Computed values

We ran PBEsol+D3 on SnSSe in C2/m (remark: doubtful: it includes the strain energy of another functional's geometry) and found that its ΔE relative to the Cm ordered structure (50% unlike pairs) is -3.179 meV/atom.